{"formula": "nitrogen substituting for oxygen in amorphous indium gallium zinc oxide (In:Ga:Zn = 2:1:1)", "case": "charge -1, as a nitride ion, with N bonded to Zn at 1.88 Å, Ga at 1.90 Å, Ga at 2.03 Å, In at 2.20 Å", "xc": "DFT (r2SCAN)", "remark": "a learned potential made the glass", "harmonic frequency of the defect's highest localized mode with the host clamped [1/cm]": 680, "q_Bader of that N [e]": -1.56}
{"formula": "interstitial H near the interface of monoclinic HfO2(001) on amorphous SiO2", "case": "1.5 Å into the amorphous SiO2 from interface 1, bonded to 1 O at charge +1, bonded to 1 Hf + 1 Si at charge -1", "xc": "TASK", "remark": "one site in one model; the H stays a proton, with its electrons on the stack's own atoms; the same calculation in HSE06 missed its lab check", "effective correlation energy U for defect charge q = 0 [eV]": -2.70}
{"formula": "the reaction CH3NCH2CHN(CH2)CH3* → CH3N(CH2)CHCHNCH3* + H* on Co/Si-terminated CoSi(100)", "xc": "r2SCAN+rVV10//rev-vdW-DF2", "remark": "not checked against measurements; the slab's lower magnetic state isn't used", "energy of reaction with all species adsorbed separately [eV]": 0.01}
{"formula": "gas-phase reaction Mo(CO)5(PF3) → Mo(CO)4(PF3) + CO", "xc": "a collision-limit estimate on r2SCAN-D4//PBE0-D3(BJ)", "remark": "not checked against measurements", "upper limit of log10 k∞ (k∞ in s⁻¹) at 200 °C": -1.8, "upper limit of log10 k∞ (k∞ in s⁻¹) at 300 °C": 1.5, "upper limit of log10 k∞ (k∞ in s⁻¹) at 400 °C": 3.9}
{"formula": "RuAl", "sg": "Pm-3m", "case": "free-standing 0.57 nm diameter [111] nanowire, 10 atoms per repeat, as Al5Ru5", "xc": "RPBE on rescaled r2SCAN geometries", "remark": "this method missed its lab check on elements' work functions", "Φ [eV]": 4.28}
{"formula": "La on the Hf sublattice paired with a missing O atom at the 180° ferroelectric domain wall on (110) in polar orthorhombic (Pca2₁) HfO2", "case": "with the tetragonal pattern reversed and the polar layers in register, charge +1, defect at (0, 0, 0) and (0.25, -0.25, 0.25) of the non-polar parent's cell, 3-fold O site, one defect per 73 Å² of wall", "xc": "LDA on r2SCAN+rVV10 geometries", "remark": "not checked against measurements; uncorrected for its images' field, which can attract the wall", "abs(ΔE) between the two domains [eV]": 0.000}
{"formula": "θ-aluminum oxide", "case": "vacancy–Si defect pair (Va_O–Si_Al), global-minimum configuration found for each charge state", "xc": "DD-r2SCAN", "remark": "not checked against measurements", "lowest principal value of the elastic dipole tensor for q = +1, EF = E_VBM (positive = expansive) [eV]": -10.6, "P2 (principal elastic dipole components ordered P1 ≤ P2 ≤ P3, positive = expansive), q = +1, EF = E_VBM [eV]": -6.3, "largest elastic dipole eigenvalue at charge +1, Fermi energy at the valence-band maximum (positive if the lattice expands) [eV]": 1.7}
{"formula": "gaseous GeMeEt", "case": "name: ethyl(methyl)germanium", "xc": "r2SCAN-D4//ωB97X-D3(BJ)", "remark": "not checked against measurements", "vertical ionization energy [eV]": 7.98, "first adiabatic ionization energy [eV]": 7.55, "vertical electron affinity (VEA) [eV]": 0.63, "electron affinity E(optimized neutral) − E(optimized anion) [eV]": 0.75, "vertical electron detachment energy of the anion [eV]": 0.78}